Computed values

We ran PBEsol on ZnCd2Pt in P4/mmm (-1% uniaxial strain along [001]) and found that its calculated energy band gap is 0.0 eV. We ran LDA on NiAs-type MnSb in P63/mmc (remark: not the ground state) and found that its density of states N(E) averaged over approximately E_F ± 0.2 eV is 1.184 states/eV per atom, its Fermi velocity averaged over the Fermi surface is 2.874 10⁵ m/s and its maximum local spin moment is 2.844 μB. As measured, it has an ordered moment of 3.3 μB (NiAs type, powder, for Mn, 293 K, magnetic form factor extrapolated to zero scattering vector, neutron diffraction). We ran PBE on a sheet of In2SeS (+1.2% uniaxial strain along a shortest lattice vector) (remark: doubtful) and found that its ionization potential (IP) is 6.1 eV. When SnSi2Ge3 in C2221 is calculated with PBEsol, the cell volume per atom is 23 Å³ per atom. We ran PBE on AuYNa2I6 in Fm-3m and found that its cell volume per atom is 43 Å³ per atom. We ran PET-OMat-S (machine-learned potential) on AuCuSb in P4/nmm and found that its bulk elastic modulus is 90 GPa. When NbYBa2O6 in Fm-3m (+2% biaxial strain in the (111) plane, other dimensions held) is calculated with LDA (remark: doubtful: the result may have an error that comes from the set-up or the analysis), the conduction-band effective mass is 0.67 m_0. We ran PBE on Ti2SiGe in P21/m (+1% biaxial strain in the (001) plane) and found that its density of states N(E) averaged over approximately E_F ± 0.4 eV is 0.452 states/eV per atom. When SnCoCu2Se4 in C2 (+3% biaxial strain in the (001) plane, other dimensions held) is calculated with PBEsol, the magnetic moment per atom is 0.0 μB per atom. We ran HSE06 on 2H-SiC in P63mc (+1% biaxial strain in the (0001) plane) and found that its calculated smallest valence-to-conduction band gap at the same k-point is 4.973 eV. When unstrained SiC (3C, F-43m) is measured, the smallest direct gap is 6.0 eV (298 K). When Sc4SiO8 in C2/m (at 1.5 GPa) is calculated with mBJ, the conduction-band effective mass is 2.92 m_0. When CuSn3O4 in Pmm2 is calculated with PBE+D3(BJ), the density of states N(E) averaged over approximately E_F ± 0.2 eV is 0.226 states/eV per atom.